Simulation summary

BEEF-vdW on rescaled rev-vdW-DF2 geometries gives inward migration of nitrogen at the Al/Rh-terminated (110) surface of RhAl (1.3 N atoms/nm², from the lowest-energy site within 2.15 Å below the surface to the lowest-energy site at a depth of 2.15–4.3 Å) (remark: not checked against measurements; not the effective barrier, as the route passes a lower minimum that would trap the atom) an energy of the saddle point relative to the starting site (without zero-point energy) of 1.08 eV.
RPBE on rescaled rev-vdW-DF2 geometries gives O diffusion in θ-CuAl2 toward the Al-terminated (001) surface (initial state: most stable site 2.15–5 Å deep, final state: most stable subsurface site down to 2.15 Å, moving atom: the most weakly adsorbed of 7 O per cell (9.6 nm⁻²), others remain adsorbed) (remark: not checked against measurements; the layer reconstructs the surface, and other reconstructions may be lower; a whole plane shifted sideways, so it may depend on the slab's size; a lower minimum on the inner side makes the barrier from there higher; not the effective barrier, as the route passes a lower minimum that would trap the atom) an energy of the saddle point relative to the starting site (without zero-point energy) of 0.52 eV.
r2SCAN+rVV10 on rescaled rev-vdW-DF2 geometries predicts that O out-diffusion at Sc-terminated ScSi(010) (axes c < a < b, the most weakly bound atom of an adsorbed layer of 10.3 O atoms/nm² (6 per cell), with the others left on the surface, from its most stable site up to 2.15 Å deep to that on the surface) (remark: not checked against measurements; a whole plane shifted sideways, so it may depend on the slab's size; metastable, as a structure with another adatom moved lies lower; the saddle leads to a state with another adatom moved; not the effective barrier, as the route passes a lower minimum that would trap the atom) has an energy of the saddle point relative to the starting site (without zero-point energy) of 0.16 eV.
BEEF-vdW on rescaled rev-vdW-DF2 geometries gives outward diffusion of O at the N-terminated ε-TaN(10-11) surface (the most weakly bound atom of an adsorbed layer of 4.8 O atoms/nm² (4 per cell), with the others left on the surface, from its most stable site up to 2.15 Å deep to that on the surface) (remark: not checked against measurements; metastable, as a structure with another adatom moved lies lower; the saddle leads to a state with a displaced host atom; the saddle leads to a state with another adatom moved; not the effective barrier, as the route passes a lower minimum that would trap the atom) an energy of the saddle point relative to the starting site (without zero-point energy) of 1.37 eV.